Formula & Case & Functional & Remark & Mean per-molecule reaction energy (ΔE) [eV] & ΔE for re-adding the most weakly bound molecule to the layer [eV] \\
\hline
bare tungsten(110) & full inhibitor layer of 1-hexyne (bound by BuCCH → C6H9* + ½ H2), 1.48 nm² surface unit cell, packing density 5.4 molecules/nm² & RPBE//r2SCAN+rVV10 & r2SCAN+rVV10 missed its lab check on layers' densities and losses; the full layer's count is a toss-up & -2.08 & -0.21 \\
clean TiN(100) & full inhibitor layer of CF3COOH (bound by CF3COOH → C2O2F3* + ½ H2), 1.78 nm² surface unit cell, packing density 5.6 molecules/nm² & r2SCAN+rVV10 & this method missed its lab check on layers' densities and losses & -2.62 & -2.41 \\
bare ruthenium(0001) & full inhibitor layer of phenol (bound by phenol → C6H5O* + ½ H2), 1.57 nm² surface unit cell, packing density 2.5 molecules/nm² & RPBE//r2SCAN+rVV10 & r2SCAN+rVV10 missed its lab check on layers' densities and losses & -0.34 & 0.41 \\
amorphous Si₃N₄ with 4.3×10¹⁴ cm⁻² NH₂ and 4.3×10¹⁴ cm⁻² NH & full inhibitor layer of pivalic acid (bound by tBuCOOH + NH2* → C5H9O2* + NH3), 1.16 nm² surface unit cell, packing density 3.4 molecules/nm² & HSE06-D3(BJ)//r2SCAN+rVV10 & r2SCAN+rVV10 missed its lab check on layers' densities and losses; one patch of a glass that a learned potential made; the slab has a lower form & -0.61 & -0.30 \\
OH-terminated amorphous SiO₂ (4.1 OH nm⁻²) & full inhibitor layer of chlorotrimethylsilane (bound by SiMe3Cl + H* → SiC3H9* + HCl), 1.45 nm² surface unit cell, packing density 2.8 molecules/nm² & rev-vdW-DF2//r2SCAN+rVV10 & r2SCAN+rVV10 missed its lab check on layers' densities and losses; one patch of a glass that a learned potential made; the slab has a lower form; this layer may not form & -0.14 & 0.13 \\
bare copper(111) & full inhibitor layer of phenylphosphonic acid (bound by PhPO3H2 → PC6H6O3* + ½ H2), 1.48 nm² surface unit cell, packing density 4.7 molecules/nm² & rev-vdW-DF2//r2SCAN+rVV10 & r2SCAN+rVV10 missed its lab check on layers' densities and losses & -1.37 & -1.10 \\
OH-terminated amorphous Ta₂O₅ (4.7 OH nm⁻²) & full inhibitor layer of acetic acid (bound by AcOH + OH* → C2H3O2* + H2O), 1.27 nm² surface unit cell, packing density 3.9 molecules/nm² & optB88-vdW//r2SCAN+rVV10 & r2SCAN+rVV10 missed its lab check on layers' densities and losses; one patch of a glass that a learned potential made; the slab has a lower form & -0.32 & -0.15 \\
Si₀.₅Ge₀.₅(100)-2×1 surface with one hydrogen atom bonded to each end of every dimer & full inhibitor layer of aniline (bound by aniline → C6H6N* + H*, opening a bond of the surface), 1.22 nm² surface unit cell, packing density 3.3 molecules/nm² & optB88-vdW//r2SCAN+rVV10 & r2SCAN+rVV10 missed its lab check on layers' densities and losses; this layer may not form & -0.64 & -0.54 \\
Mo(110), with half a layer of O in threefold hollows (2×1) & full inhibitor layer of (dimethylamino)trimethylsilane (bound by SiMe3(NMe2) → SiC3H9* + C2H6N*), 1.82 nm² cell, 1.1 molecules per nm² & r2SCAN+rVV10 & this method missed its lab check on layers' densities and losses; sensitive to the site & -2.17 & -2.14 \\
OH-terminated amorphous HfO₂ (6.7 OH nm⁻²) & full inhibitor layer of pinacolborane (bound by HBpin + H* → BC6H12O2* + H2), 1.19 nm² surface unit cell, packing density 3.3 molecules/nm² & optB88-vdW//r2SCAN+rVV10 & r2SCAN+rVV10 missed its lab check on layers' densities and losses; one patch of a glass that a learned potential made; sensitive to the site; the full layer is bonded otherwise than a lone molecule & -1.63 & -1.27 \\
bare cobalt(0001) & full inhibitor layer of acetylacetone (enol) (bound by Hacac → C5H7O2* + ½ H2), 1.47 nm² surface unit cell, packing density 2.7 molecules/nm² & r2SCAN+rVV10 & this method missed its lab check on layers' densities and losses & -1.44 & -1.10 \\
Si(100)-(2×1):H with one H per dimer atom & full inhibitor layer of butanal (bound by butanal + H* → C4H9O*), 1.18 nm² surface unit cell, packing density 6.8 molecules/nm² & r2SCAN+rVV10 & this method missed its lab check on layers' densities and losses; this layer may not form & -1.90 & -1.83 \\
OH-terminated amorphous Al₂O₃ (7.2 OH nm⁻²) & full inhibitor layer of iodoethane (bound by EtI + H* → C2H5* + HI), 1.11 nm² surface unit cell, packing density 4.5 molecules/nm² & optB88-vdW//r2SCAN+rVV10 & r2SCAN+rVV10 missed its lab check on layers' densities and losses; one patch of a glass that a learned potential made; the full layer is unfavourable at 200 °C and 100 Pa; the slab has a lower form & 0.26 & 0.29 \\
OH-covered Cu₂O(100) (5.6 bridging OH per nm²), a model for native Cu oxide & full inhibitor layer of aniline (bound by aniline + OH* → C6H6N* + H2O), 1.43 nm² surface unit cell, packing density 4.2 molecules/nm² & optB88-vdW//r2SCAN+rVV10 & r2SCAN+rVV10 missed its lab check on layers' densities and losses & -0.49 & -0.62 \\
bare platinum(111) & full inhibitor layer of aniline (bound by aniline → aniline*), 1.67 nm² surface unit cell, packing density 1.8 molecules/nm² & RPBE//r2SCAN+rVV10 & r2SCAN+rVV10 missed its lab check on layers' densities and losses & 0.17 & 0.73 \\
OH-terminated amorphous TiO₂ (4.1 OH nm⁻²) & full inhibitor layer of 3-hexyne (bound by hexyne + H* → C6H11*), 1.46 nm² surface unit cell, packing density 2.7 molecules/nm² & rev-vdW-DF2//r2SCAN+rVV10 & r2SCAN+rVV10 missed its lab check on layers' densities and losses; one patch of a glass that a learned potential made; sensitive to the site & -1.67 & -1.52 \\